1. gamma-GaSe: r2SCAN+rVV10 density-of-states mass of the electrons 0.33 mₑ, electron mass in the lightest direction 0.24 mₑ, electron mass in the heaviest direction 0.28 mₑ, electrons' distance to the next band at their edge 1.22 eV, density-of-states mass of the holes 0.72 mₑ, hole mass in the lightest direction 0.15 mₑ; vs lab value: GaSe (phase not stated): electron mass 1.6 m_e (along c), hole mass 0.5 m_e (density-of-states, approximate value, p-type, Hall constant)
2. MgAl₂Te₂S₂ (R3̄m, no. 166): r2SCAN+rVV10 density-of-states mass of the electrons 1.70 mₑ, electron mass in the lightest direction 0.27 mₑ, electron mass in the heaviest direction 1.75 mₑ, electrons' distance to the next band at their edge 0.20 eV, density-of-states mass of the holes 1.72 mₑ, hole mass in the lightest direction 0.64 mₑ
3. LiLa₂FeO₆ (R3̄, no. 148): r2SCAN+U density-of-states mass of the electrons 2.42 mₑ, electrons' least distance to the next band, among the states near their edge 0.23 eV, electron mass in the lightest direction 2.01 mₑ, electron mass in the heaviest direction 2.88 mₑ, electrons' distance to the next band at their edge 0.31 eV, density-of-states mass of the holes 4.10 mₑ
4. RbBiF₄ (P4/mmm, no. 123): r2SCAN density-of-states mass of the electrons 0.56 mₑ, electron mass in the lightest direction 0.45 mₑ, electron mass in the heaviest direction 0.91 mₑ, electrons' distance to the next band at their edge 3.59 eV, density-of-states mass of the holes 4.91 mₑ, hole mass in the lightest direction 3.70 mₑ
5. MnTe (P6₃/mmc, no. 194): r2SCAN+rVV10 density-of-states mass of the electrons 1.24 mₑ, electron mass in the lightest direction 0.42 mₑ, electron mass in the heaviest direction 0.79 mₑ, electrons' distance to the next band at their edge 0.32 eV, density-of-states mass of the holes 0.71 mₑ, hole mass in the lightest direction 0.37 mₑ; vs lab value: MnTe (hexagonal, P63/mmc): hole mass 0.3 m_e (single crystal, 6e+18 carriers per cm³, 100 K, p-type, from thermopower and resistivity)
6. GaAsO₄ (I4̄, no. 82): r2SCAN density-of-states mass of the electrons 0.51 mₑ, electron mass in the lightest direction 0.48 mₑ, electron mass in the heaviest direction 0.53 mₑ, electrons' distance to the next band at their edge 4.45 eV, density-of-states mass of the holes 14.58 mₑ, hole mass in the lightest direction 7.22 mₑ
7. 3R-Lu₂CCl₂: r2SCAN+D4 density-of-states mass of the electrons 2.71 mₑ, electrons' least distance to the next band, among the states near their edge 3.47 eV, electron mass in the lightest direction 0.35 mₑ, electron mass in the heaviest direction 46.06 mₑ, electrons' distance to the next band at their edge 3.55 eV, density-of-states mass of the holes 5.11 mₑ
8. AlAsO₄ (Cmmm, no. 65): r2SCAN density-of-states mass of the electrons 0.35 mₑ, electron mass in the lightest direction 0.28 mₑ, electron mass in the heaviest direction 0.55 mₑ, electrons' distance to the next band at their edge 3.63 eV, density-of-states mass of the holes 1.35 mₑ, hole mass in the lightest direction 1.05 mₑ
9. SrPoO3 (Pnma): r2SCAN density-of-states mass of the electrons 0.42 mₑ, electron mass in the lightest direction 0.17 mₑ, electron mass in the heaviest direction 1.83 mₑ, electrons' distance to the next band at their edge 0.18 eV, density-of-states mass of the holes 0.14 mₑ, hole mass in the lightest direction 0.12 mₑ
10. GaGeP (P3m1): r2SCAN density-of-states mass of the electrons 0.31 mₑ, electron mass in the lightest direction 0.13 mₑ, electrons' distance to the next band at their edge 0.49 eV, density-of-states mass of the holes 0.95 mₑ, hole mass in the lightest direction 0.31 mₑ, holes' distance to the next band at their edge 0.00 eV
11. cubic BaTiO3 (Pm-3m): r2SCAN density-of-states mass of the electrons 2.555 mₑ, electron mass in the lightest direction 0.72 mₑ, electron mass in the heaviest direction 0.72 mₑ, electrons' distance to the next band at their edge 0.00 eV, density-of-states mass of the holes 6.658 mₑ, hole mass in the lightest direction 1.942 mₑ; vs lab value: BaTiO3 (P4mm): electron mass 6.5 m_e
12. LiMnAs (P4/nmm, no. 129): r2SCAN+rVV10 density-of-states mass of the electrons 1.23 mₑ, electron mass in the lightest direction 0.61 mₑ, electron mass in the heaviest direction 0.82 mₑ, electrons' distance to the next band at their edge 0.00 eV, density-of-states mass of the holes 2.25 mₑ, hole mass in the lightest direction 0.65 mₑ
13. α-Sb₂O₃: r2SCAN density-of-states mass of the electrons 1.55 mₑ, electron mass in the lightest direction 0.69 mₑ, electron mass in the heaviest direction 0.69 mₑ, electrons' distance to the next band at their edge 0.00 eV, density-of-states mass of the holes 19.44 mₑ, hole mass in the lightest direction 4.38 mₑ
14. BaSrCa₂Sn₂ (P4mm, no. 99): r2SCAN+rVV10 density-of-states mass of the electrons 0.35 mₑ, electron mass in the lightest direction 0.23 mₑ, electron mass in the heaviest direction 0.48 mₑ, electrons' distance to the next band at their edge 0.58 eV, density-of-states mass of the holes 1.75 mₑ, hole mass in the lightest direction 0.62 mₑ
15. α-MnSe: r2SCAN density-of-states mass of the electrons 2.54 mₑ, electron mass in the lightest direction 1.19 mₑ, electron mass in the heaviest direction 1.19 mₑ, electrons' distance to the next band at their edge 0.37 eV, density-of-states mass of the holes 0.82 mₑ, hole mass in the lightest direction 0.38 mₑ
16. beta-TeI (C2/m): r2SCAN+rVV10 density-of-states mass of the electrons 0.72 mₑ, electron mass in the lightest direction 0.17 mₑ, electron mass in the heaviest direction 5.89 mₑ, electrons' distance to the next band at their edge 0.06 eV, density-of-states mass of the holes 2.43 mₑ, hole mass in the lightest direction 0.93 mₑ